Calculated properties

SrFeSi (P4/nmm)
functional: r2SCAN+rVV10
largest atom-resolved magnetic moment: 2.66 Bohr magnetons
saturation magnetic polarisation J_s: 0.00 T
Fermi-level spin polarization magnitude: 0.0 %
energy change from FM to the most stable non-FM ordering: -67 meV per magnetic atom

GdAlWO6 (Pna21, orthorhombic)
functional: HSE
largest atom-resolved magnetic moment: 6.89 Bohr magnetons
saturation magnetic polarisation J_s: 0.00 T
energy change from FM to the most stable non-FM ordering: -1 meV per magnetic atom

LiMn5O8 (I-4m2, tetragonal)
functional: r²SCAN
largest atom-resolved magnetic moment: 3.88 Bohr magnetons
saturation magnetic polarisation J_s: 0.38 T
Fermi-level spin polarization magnitude: 26 %

K2Np3O10 (I4/mmm, tetragonal)
functional: r²SCAN
largest atom-resolved magnetic moment: 1.00 Bohr magnetons
saturation magnetic polarisation J_s: 0.00 T
energy change from FM to the most stable non-FM ordering: -16.9 meV per magnetic atom

Li3GeVO5 (C2/m, monoclinic)
functional: r2SCAN+U+rVV10
largest atom-resolved magnetic moment: 1.47 Bohr magnetons
saturation magnetic polarisation J_s: 0.00 T
energy change from FM to the most stable non-FM ordering: -54 meV per magnetic atom

Na2Mn3O4 (C2/m)
functional: r2SCAN+rVV10
largest atom-resolved magnetic moment: 3.69 Bohr magnetons
saturation magnetic polarisation J_s: 0.00 T
energy change from FM to the most stable non-FM ordering: -390 meV per magnetic atom

Eu2In (Pnma)
functional: GGA-PBE
largest atom-resolved magnetic moment: 6.92 Bohr magnetons
saturation magnetic polarisation J_s: 0.00 T
Fermi-level spin polarization magnitude: 0.0 %
energy change from FM to the most stable non-FM ordering: -8 meV per magnetic atom
experiment: saturation moment per atom 4.8 μB (Co2Si type, 5 K)

NiF3 (R-3)
functional: r2SCANh
largest atom-resolved magnetic moment: 1.69 Bohr magnetons
saturation magnetic polarisation J_s: 0.27 T
energy change from FM to the most stable non-FM ordering: 8 meV per magnetic atom

MnSO4 (Cmcm)
functional: r2SCAN+U
largest atom-resolved magnetic moment: 4.24 Bohr magnetons
saturation magnetic polarisation J_s: 0.00 T
energy change from FM to the most stable non-FM ordering: -5 meV per magnetic atom
experiment: ordered moment 4.8 μB (orthorhombic, for Mn, 4.2 K)

FeWO4Cl (P4/nmm, tetragonal)
functional: r2SCAN+rVV10
largest atom-resolved magnetic moment: 3.82 Bohr magnetons
saturation magnetic polarisation J_s: 0.00 T
energy change from FM to the most stable non-FM ordering: -40 meV per magnetic atom

Gd2Mn2I (P-6m2, hexagonal)
functional: r2SCAN+rVV10
largest atom-resolved magnetic moment: 7.20 Bohr magnetons
saturation magnetic polarisation J_s: 1.39 T
Fermi-level spin polarization magnitude: 5 %

FePt5As (P4/mmm, tetragonal)
functional: r²SCAN
largest atom-resolved magnetic moment: 3.69 Bohr magnetons
saturation magnetic polarisation J_s: 0.00 T
Fermi-level spin polarization magnitude: 0.0 %
energy change from FM to the most stable non-FM ordering: -38 meV per magnetic atom